With r²SCAN, we obtain for the Au-Sn compound AuSn in #191 a density of states within about 0.2 eV of the Fermi level of 0.465 states/eV per atom.
Calculations on Ga₄NP₂As in #8 with BEEF-vdW yield a calculated band gap of 0.00 eV.
With SevenNet-0 (machine-learned potential), we obtain for Rb4SeSO6 in P3m1 a formation energy of -1.61 eV/atom.
Calculations on the gallium scandium indium nitride GaSc₂In₂N₅ in #12 with r²SCAN yield a formation energy of -0.86 eV/atom.
Calculations on Lu₂AsTe in #166 with PBEsol yield an elastic Debye temperature of 258.1 K.
Calculations on Sr2AuCu in Fm-3m with PBEsol yield a resistivity at 300 K of 15.6 μΩ cm.
Calculations on Ca3Mg2Al in P4/mmm with HSE06 yield a calculated band gap of 0.00 eV.
Calculations on SnGe₇Si₄ in #156 with r²SCAN yield a lattice constant a of 3.991 Å, a lattice constant c of 19.80 Å, a density of 4.494 g/cm³ and a mean distance to the nearest neighbour of 2.432 Å.
Calculations on ZrSn2S2Se4 in C2/m with HSE06 yield a calculated smallest direct gap of 1.349 eV.
With rev-vdW-DF2, we obtain for the magnesium cadmium zinc telluride MgCd₂Zn₃Te₆ in #25 (remark: doubtful: it includes the strain energy of another functional's geometry) a formation energy of -0.47 eV/atom.
With mBJ, we obtain for Ga₂AlP₂N in #119 a hole mass (harmonic mean over directions) of 0.387 m_e.
Calculations on the Co-Rh-Al compound Co₂RhAl₃ in #123 with r²SCAN yield a density of states within about 0.2 eV of the Fermi level of 0.289 states/eV per atom, a spin polarisation near the Fermi level of 40.45 % and a largest spin moment on one atom of 0.436 μB.